First-principles data

When InAl7As7P [Cm] (-1.5% biaxial strain in the (100) plane) is calculated with r2SCAN meta-GGA, the maximum first-shell P–neighbour separation r$_{max}$ is 2.546 Å and the relative change in the (100) interplanar spacing is 0.769 %.

When Li$_{2}$TaO$_{3}$ [C2/m] (C2/m order) is calculated with SevenNet-l3i5 (machine-learned potential), the V/N is 10.1 Å3/atom.

When PbZnS$_{2}$O$_{8}$ [P$\bar{3}$] is calculated with r2SCAN meta-GGA, the electron effective mass m* is 0.82 m₀.

When Sn2S3Se [Pm] is calculated with r2SCAN+rVV10 (remark: doubtful: it includes the strain energy of another functional's geometry), the total-energy difference E − E(ordered P$\bar{1}$) is 2.001 meV per atom.

When MnSnSe$_{4}$ [P2/m] (spins parallel) is calculated with HSE06 hybrid DFT, the DOS near E$_{F}$ (about ±0.4 eV) is 0.187 states/eV per atom, the spin polarization P close to the Fermi level is 56.15 % and the largest atomic spin magnetic moment is 3.742 Bohr magnetons.

When Sn$_{2}$Sb$_{2}$Te$_{3}$S$_{2}$ [Cm] is calculated with r2SCAN meta-GGA, the V/N is 31.8 Å3/atom.

When FeAu5 [C2/m] is calculated with PET-OMat-S (machine-learned potential), the B$_{0}$ is 133 GPa.

We ran r2SCAN+rVV10 on MgPd$_{5}$Ag$_{2}$ [I4/mmm] and found that its V/N is 15.4 Å3/atom.